First-principles data

Within r2SCAN, P on the Si site at the tetragonal WSi₂(110)/Si-terminated 3C-SiC(111) coincidence interface (most stable site, one solute atom per 0.71 nm², matched at 4:9 surface cells, rotated by 0.2°, SiC strained by -1.7% and -2.5%) (remark: an idealized interface, with no sites tried inside the SiC) is found to have a distance from the P solute to the nearest Si atom of 2.25 Å, a distance from the P solute to the nearest W atom of 2.59 Å, a Bader charge of the P solute of -1.06 e, a Hirshfeld spin moment of the P solute of 0.00 Bohr magnetons and a Voronoi cell volume of the P solute of 15.1 Å³.